Simulation summary

polar orthorhombic (Pca21) HfO2 with La on 12.5% of the cation sites and compensating vacancies on 3.12% of the O sites, with the dopants filling adjacent cation planes in turn, normal to the polar phase's c axis (stress-free, Hf28La4O62 cell) was studied in r2SCAN+rVV10 (remark: the polar phase is strongly distorted), where its effective coordination number of La equals 7.4, its mean bond length of La equals 2.447 Å, its effective coordination number of Hf equals 6.5, its mean bond length of Hf equals 2.127 Å, its effective coordination number of O equals 3.2 and its mean bond length of O equals 2.139 Å.